Simulation summary

[r2SCAN] tetragonal PbSrHf2O6 (P4/mmm): lattice constant a = 4.112 Å, cell parameter along the c axis = 8.226 Å, D_calc = 8.930 g/cm^3, mean nearest-neighbour (NN) spacing = 2.222 Å, average nearest-neighbor distance around Pb (CN = 12) = 2.928 Å
[PBEsol] rutile-type vanadium difluoride, substitutional O impurity at the F site (O_F), biaxial ε_∥ = +0.5% on (001), doping level 1/16: lattice constant a = 4.756 Å, cell parameter along the c axis = 3.192 Å, doped-site bond distance d_avg, averaged over the 3 nearest neighbours = 1.921 Å, change in cell volume per atom = -1.179 %